Calculated properties

r2SCAN run on TiSi2C3 (space group P3m1, trigonal), -2% uniaxial strain along [0001] finished: average strain perpendicular to the loading direction = 0.362 %
r²SCAN+D3(BJ) run on In4SeS3 (space group Cm, monoclinic), -1% biaxial strain in the (100) plane finished: volume per atom = 27 Å^3/atom
evGW@r²SCAN run on stannite Cu2CdSiTe4 (space group I-42m, tetragonal), +3% biaxial strain in the (110) plane finished: calculated electronic band gap = 0.6 eV
r2SCAN run on BiTe2 (space group C2/m, monoclinic) finished: E_form = -0.2 eV atom⁻¹
Stillinger-Weber (force field) run on Cd2HgZn3Te6 (space group P3m1) finished: volume per atom = 31 Å^3/atom
HSE06 run on MgPtCuGa (space group F-43m) finished: E_form = -0.6 eV atom⁻¹
r2SCAN run on SrH2PbO2BrCl (space group Cm, monoclinic), +1% uniaxial strain along [100] finished: calculated Eg (direct) = 3.801 eV
PBEsol run on Mg2HgZnSe4 (space group Pmm2, orthorhombic) finished: isotropic shear modulus μ (Hill approximation) = 17.03 GPa, Young's modulus (Voigt–Reuss–Hill average) = 46.06 GPa, ω_max(Γ) of the simulation cell = 286.6 cm⁻¹, VRH Poisson's ratio = 0.352, vL (polycrystal) = 3.839 km s⁻¹, transverse elastic wave velocity in the polycrystal = 1.832 km s⁻¹